Calculated properties

DFT (PBEsol) run on trigonal intermetallic CoAlNi [P3m1] finished: mean ρ_0 × λ over crystal directions = 9.631 10⁻¹⁶ Ω m², in-plane ρ_0 × λ (⊥ c) = 8.932 10⁻¹⁶ Ω m², product of resistivity and electron mean free path along the c direction = 11.42 10⁻¹⁶ Ω m²